First-principles data

Within r2SCAN, Rb2ZnN12 [Pca21] is found to have a bulk modulus K of 16 GPa. CrSbO5 [C2/c] was studied in r²SCAN+U shifted to the HSE06 gap, where its calculated offset of the absorption onset above the band gap equals 0.18 eV, its direct-transition absorption onset at α = 10 × 10⁴ cm⁻¹ equals 3.52 eV, its α_dir(589 nm) equals 0.00 per μm and its ideal solar cell efficiency for a 0.5 μm thick absorber with direct absorption only equals 9.0 %. BaSrCu3 [P3m1] was studied in r²SCAN+rVV10, where its mean Bader atomic volume of barium equals 39.5 Å3, its mean Bader atomic volume of strontium equals 40.5 Å3 and its mean Bader atomic volume of copper equals 19.5 Å3. ScLa3Sb2 [Immm] was studied in r²SCAN+rVV10, where its partial DOS of La 5d states at EF per eV and La atom equals 1.11, its partial DOS of La 4f states at EF per eV and La atom equals 0.085, its partial DOS of Sc 3d states at EF per eV and Sc atom equals 0.99, its partial DOS of Sb 5s states at EF per eV and Sb atom equals 0.011 and its partial DOS of Sb 5p states at EF per eV and Sb atom equals 0.085. PuBa2O5 [C2/c] was studied in r²SCAN shifted to the HSE06 gap, where its RI (long-wavelength limit) equals 2.01, its high-frequency dielectric constant ε∞ equals 4.04, its optical constant n at 589 nm equals 2.07, its Δn(λ → ∞) equals 0.067, its Δn(589 nm) equals 0.038 and its direct-transition absorption onset at α = 1 × 10⁴ cm⁻¹ equals 3.00 eV. Within r2SCAN, elpasolite YbKCs2F6 is found to have a mean Bader atomic volume of cesium of 36.3 Å3, a mean Bader atomic volume of potassium of 18.1 Å3, a mean Bader atomic volume of ytterbium of 11.9 Å3 and a mean Bader atomic volume of fluorine of 17.3 Å3. LaCa3Te4 [Cmmm] was studied in r²SCAN+rVV10, where its bulk modulus K equals 46 GPa. IrRhCaP2 [C2/m] was studied in r2SCAN, where its worst-axis resistivity scaling figure of merit ρ0 × λ equals 43.6 ×10⁻¹⁶ Ω m². ordered Hf0.5Ti0.5Cr2 [F-43m] was studied in r2SCAN, where its C_abs/V of a small sphere in water (400–700 nm) equals 9.7 μm²/μm³ and its C_abs/V of a small sphere in water (700–1350 nm) equals 2.4 μm²/μm³. Within r2SCAN, BiRb2F5 [Pnma] is found to have a Bi–F nearest-neighbor distance of 2.25 Å and a Rb–F nearest-neighbor distance of 2.79 Å. Within r2SCAN, Zn6Pt5Rh [P2/m] is found to have a partial DOS of Rh 4d states at EF per eV and Rh atom of 0.48, a partial DOS of Pt 5d states at EF per eV and Pt atom of 0.19 and a partial DOS of Zn 3d states at EF per eV and Zn atom of 0.010. Bi8Te3 [R-3m] was studied in r²SCAN+rVV10 (remark: metallic, and in good metals electrons carry most of the heat), where its B/G ratio equals 1.80, its vl equals 2.63 km/s, its vt equals 1.49 km/s, its average speed of sound equals 1.65 km/s, its characteristic Debye temperature Θ equals 150 K and its theoretical minimum κL equals 0.29 W m⁻¹ K⁻¹.